wurtzite AlN [P6_3mc, no. 186], Y dopant on an Al site neighboring a C dopant on a N site (Y_Al–C_N), charge 0, spin 1/2, about C3v symmetry, nucleus: Al with 4 N at 1.90 to 1.92 Å, 2.73 Å from the atom with the most spin by PBEsol on HSE06 geometries (remark: the isotropic part lacks core polarization) → isotropic ²⁷Al HFCC 2.65 MHz, b(²⁷Al) = (A∥ − A_iso)/2 0.64 MHz
alpha-Al2O3 [R-3c, no. 167], Ga dopant on an Al site neighboring a Ca dopant on an Al site (Ga_Al–Ca_Al), charge 0, spin 1/2, about C1 symmetry, nucleus: Al with 6 O at 1.84 to 1.95 Å, 1.95 Å from the atom with the most spin by DD-PBE0 on HSE06 geometries (remark: the isotropic part lacks core polarization) → isotropic ²⁷Al HFCC -11.9 MHz, b(²⁷Al) = (A∥ − A_iso)/2 2.27 MHz